* monoclinic hafnium oxide in P21/c, Ca at the Hf position next to N at the O position, charge +1, spin 1, on the O site with 3 Hf at a mean 2.08 Å, about C1 symmetry, nucleus: Hf with 7 O at 2.03 to 2.36 Å, 3.13 Å from the atom with the most spin: PBEsol on HSE06 geometries (remark: the isotropic part lacks core polarization) isotropic ¹⁷⁷Hf hyperfine coupling a 14.7 MHz, axial ¹⁷⁷Hf hyperfine coupling b (A∥ = a + 2b) 2.00 MHz